Simulation summary

LDA predicts that hexagonal Sn2V(0001) surface [P6422] (4.9 Å thick film) has a net moment of 0.9 μB/atom.
PBEsol predicts that cubic Mn2CrSi(110) surface [Fm-3m] (5.9 Å thick film) (remark: doubtful) has a net moment of 0.4 μB/atom.
LDA predicts that monoclinic TiRbSe2 [C2/c] has a net moment of 0.2 μB/atom.
r2SCAN predicts that rhombohedral NiFe2Mn [R-3m] has a net moment of 2.5 μB/atom.
rSCAN gives orthorhombic V2MoZr3Si3 [Amm2] a net moment of 0.4 μB/atom.
r2SCAN gives trigonal RhNiF6(11-20) surface [P312] (9.5 Å thick film) a net moment of 0.4 μB/atom.
PBEsol predicts that hexagonal FeScSi [P-62m] has a net moment of 0.1 μB/atom.
BEEF-vdW gives orthorhombic NbVO4 [Cmm2] a net moment of 0.3 μB/atom.
rVV10 gives a sheet of triclinic CoAuF6 [P-1] (N = 2 layers) a net moment of 0.5 μB/atom.
HSE06 predicts that the (100) surface of Rh4Ni3Ge [I4/mmm] (3.8 Å film) has a net moment of 0.8 μB/atom.
r2SCAN predicts that monoclinic iron(II) niobate [C2/m] has a net moment of 0.4 μB/atom.
BEEF-vdW gives the (110) surface of TiMnRhGe [F-43m] (12.6 Å film) a net moment of 0.2 μB/atom.
r2SCAN gives orthorhombic CuCoC8N12 [Cmmm] (remark: not the ground state; doubtful) a net moment of 0.1 μB/atom.
r2SCAN predicts that the (110) surface of CoNi3Cu2 [P4mm] (7.0 Å film) has a net moment of 0.7 μB/atom.
r2SCAN predicts that monoclinic AuFeSb4(010) surface [P21/c] (6.4 Å thick film) has a net moment of 0.2 μB/atom.
LDA gives hexagonal Ni2W(10-10) surface [P6/mmm] (3.5 Å thick film) a net moment of 0.4 μB/atom.
PBEsol+SOC gives tetragonal AlAu2Ti(110) surface [P4/mmm] (6.5 Å thick film) a net moment of 0.3 μB/atom.
LDA gives Sr3Co2O4Cl2 [I4/mmm] a net moment of 0.4 μB/atom.
LDA+U predicts that tetragonal MnRb2F5 [P4/mmm] (remark: not the ground state) has a net moment of 0.5 μB/atom.
r²SCAN+rVV10 predicts that monoclinic MnCrY2O6(010) surface [P21/c] (8.5 Å thick film) (remark: not the ground state) has a net moment of 0.7 μB/atom.
BEEF-vdW predicts that monoclinic CoMnCa2Ba2N4 [Cm] has a net moment of 0.4 μB/atom.
r2SCAN predicts that tetragonal Ni2RhFe(100) surface [I4/mmm] (3.6 Å thick film) has a net moment of 1.5 μB/atom.
HSE06 gives monoclinic NiCu2SiO5 [C2/m] a net moment of 0.4 μB/atom.
MS1 predicts that TaWNb2Co6Al6 [I4mm] has a net moment of 0.4 μB/atom.